formula, system, functional, remark, result
amorphous SiO₂ film surface with an areal OH density of 4.1/nm², "reaction O-H* + MoO2Cl2 → O-MoO2Cl* + HCl at a full inhibitor layer of (dimethylamino)dimethyl(3,3,3-trifluoropropyl)silane (bound by SiMe2(C2H4CF3)(NMe2) + H* → SiC5H10F3* + C2H7N; 2.1 per nm²), less one molecule per cell,, 1.45 nm² cell, gas at 10 Pa", transition-state theory on ωB97M-V//r2SCAN+rVV10, not checked against measurements; one patch of a glass that a learned potential made; the slab has a lower form; with estimated vibrations, "Arrhenius activation energy referenced to the adsorbed state at 400 °C 0.95 eV; log10 of the surface reaction rate constant relative to the adsorbed state, k in s⁻¹, T = 400 °C 6.1; log10 of the reverse rate constant in s⁻¹ at 400 °C 10.1; log10 of the reactive sticking probability at 400 °C -6.9"
amorphous HfO2 with 6.7 F per nm², "reaction Ru(tmm)(CO)3 → Ru(tmm)(CO)2* + CO (Ru(tmm)(CO)3 = tricarbonyl(trimethylenemethane)ruthenium) at a full inhibitor layer of aniline (bound by aniline → aniline*; 3.3 per nm²), 1.19 nm² cell, gas at 10 Pa", transition-state theory on rev-vdW-DF2//r2SCAN+rVV10, "not checked against measurements; from a constrained structure, not a true saddle; one patch of a glass that a learned potential made; the slab has a lower form; with estimated vibrations", "Arrhenius activation energy referenced to the adsorbed state at 250 °C 2.63 eV; log10 of the surface reaction rate constant relative to the adsorbed state, k in s⁻¹, T = 250 °C -12.7; log10 of the reverse rate constant in s⁻¹ at 250 °C 7.2; log10 of the reactive sticking probability at 250 °C -26.3"
"amorphous Al2O3 with 7.2 OH per nm², carrying the product of O-H* + MoOF4 → O-MoOF3* + HF", "reaction MoOF3* + H2 → MoHOF2* + HF, 1.11 nm² cell, gas at 10 Pa", transition-state theory on rev-vdW-DF2//r2SCAN+rVV10, not checked against measurements; a lower path may exist; one patch of a glass that a learned potential made; the slab has a lower form, "Arrhenius activation energy referenced to the adsorbed state at 250 °C 1.31 eV; log10 of the surface reaction rate constant relative to the adsorbed state, k in s⁻¹, T = 250 °C -2.0; log10 of the reverse rate constant in s⁻¹ at 250 °C 11.0; log10 of the reactive sticking probability at 250 °C -15.4"
"Si0.5Ge0.5(100), with OH on each dimer's Si and H on its Ge, on alternate sides of the row", "reaction O-H* + Ru(EtCp)2 → O-Ru(EtCp)* + EtCpH (Ru(EtCp)2 = bis(ethylcyclopentadienyl)ruthenium) at a full inhibitor layer of (dimethylamino)trimethylsilane (bound by SiMe3(NMe2) + H* → SiC3H9* + C2H7N; 3.3 per nm²), less one molecule per cell,, 1.22 nm² cell, gas at 10 Pa", transition-state theory on r2SCAN+rVV10, not checked against measurements; one random arrangement of the alloy; with estimated vibrations, "Arrhenius activation energy referenced to the adsorbed state at 250 °C 2.27 eV; lg(A/s⁻¹) for the forward reaction of the adsorbed reactant, T = 250 °C 12.3; log10 of the surface reaction rate constant relative to the adsorbed state, k in s⁻¹, T = 250 °C -9.5; log10 of the reverse rate constant in s⁻¹ at 250 °C 12.3; log10 of the reactive sticking probability at 250 °C -19.9"
amorphous WO3 with 4.1 OH per nm² (a model of tungsten's native oxide), "reaction O-H* + Ru(tmm)(CO)3 → O-Ru(CO)3(tmm·H)* (Ru(tmm)(CO)3 = tricarbonyl(trimethylenemethane)ruthenium) at a full inhibitor layer of 3-hexyne (bound by hexyne + H* → C6H11*; 2.7 per nm²), less one molecule per cell,, 1.46 nm² cell, gas at 10 Pa", transition-state theory on HSE06-D3(BJ)//r2SCAN+rVV10, not checked against measurements; one patch of a glass that a learned potential made; with estimated vibrations, "Arrhenius activation energy referenced to the adsorbed state at 250 °C 1.17 eV; log10 of the surface reaction rate constant relative to the adsorbed state, k in s⁻¹, T = 250 °C 1.7; log10 of the reverse rate constant in s⁻¹ at 250 °C 8.3; log10 of the site-normalized forward reaction rate in s⁻¹ at 250 °C, treating the reaction as irreversible -5.6"
"distorted cubic TaN(100), bare", "reaction hexyne → C6H9* + H* (by C-H scission, on the surface's metal atoms; hexyne = 3-hexyne), 1.54 nm² cell, gas at 10 Pa", transition-state theory on r2SCAN+rVV10, this method missed its lab check on sticking probabilities; a structure isn't fully relaxed; the ideal slab's distortion is peculiar to this cell, "Arrhenius activation energy referenced to the adsorbed state at 250 °C 0.97 eV; lg(A/s⁻¹) for the forward reaction of the adsorbed reactant, T = 250 °C 11.9; log10 of the surface reaction rate constant relative to the adsorbed state, k in s⁻¹, T = 250 °C 2.5; log10 of the reverse rate constant in s⁻¹ at 250 °C -2.5; log10 of the reactive sticking probability at 250 °C 0.0"
clean copper (111) surface, "reaction [C5H7O2]* + Ru(PhEt)(Et-chd) → [C5H7O2]Ru(PhEt)* + Et-chd (Ru(PhEt)(Et-chd) = (1-ethyl-1,4-cyclohexadiene)(ethylbenzene)ruthenium) at a full inhibitor layer of acetylacetone (enol) (bound by Hacac → C5H7O2* + ½ H2; 2.7 per nm²), less one molecule per cell,, 1.48 nm² cell, gas at 10 Pa", transition-state theory on r2SCAN+rVV10, "not checked against measurements; from a constrained structure, not a true saddle; the constraint may raise the top; the true top may be higher; with estimated vibrations", "Arrhenius activation energy referenced to the adsorbed state at 250 °C 1.78 eV; lg(A/s⁻¹) for the forward reaction of the adsorbed reactant, T = 250 °C 15.9; log10 of the surface reaction rate constant relative to the adsorbed state, k in s⁻¹, T = 250 °C -1.2; log10 of the reactive sticking probability at 250 °C -9.9"
wurtzite-type CoO(0001) surface with a bridging OH coverage of 5.7 nm⁻² (model of the native oxide of Co), "reaction Ru(tmm)(CO)3 → C7H5O3Ru* + H* (by C-H scission, and then H2O leaves to the gas; Ru(tmm)(CO)3 = tricarbonyl(trimethylenemethane)ruthenium) at a full inhibitor layer of aniline (bound by aniline + OH* → C6H6N* + H2O; 3.6 per nm²), 1.40 nm² cell, gas at 10 Pa", transition-state theory on HSE06-D3(BJ)//r2SCAN+rVV10, "not checked against measurements; an upper limit; from a constrained structure, not a true saddle; with estimated vibrations", "Arrhenius activation energy referenced to the adsorbed state at 250 °C 2.01 eV; log10 of the surface reaction rate constant relative to the adsorbed state, k in s⁻¹, T = 250 °C -6.5; log10 of the reactive sticking probability at 250 °C -18.5"